First-principles data

1. magnesium tin selenide (MgSn<sub>2</sub>Se<sub>4</sub>) [C2/m]: r2SCAN+rVV10 11 component of the elastic stiffness tensor in Voigt notation 73.6 GPa, 12 component of the elastic stiffness tensor in Voigt notation 26.6 GPa, 13 component of the elastic stiffness tensor in Voigt notation 30.6 GPa, 22 component of the elastic stiffness tensor in Voigt notation 75.9 GPa, 23 component of the elastic stiffness tensor in Voigt notation 32.8 GPa, 33 component of the elastic stiffness tensor in Voigt notation 65.0 GPa